PBEsol predicts that Ti2ZnN2 [P4mm] (at 10 GPa) has an electronic DOS in a window of about ±0.2 eV centered on the Fermi energy of 0.457 states/eV per atom. PBEsol predicts that Pt3NiGeSi3 [Pm, no. 6] (under 2.5 GPa pressure) has a mean atomic volume of 14.3 Å³ per atom. TPSS predicts that ordered Sn0.25Ge0.125Si0.625 [Cmm2, no. 35] (remark: doubtful: it includes the strain energy of another functional's geometry) has a formation energy of 0.13 eV per atom. r2SCAN0 predicts that ordered Cd0.5Zn0.5Te [P3m1, no. 156] ((0001) biaxial strain, ε = -0.5%) has a computed direct gap E_g,dir of 2.494 eV.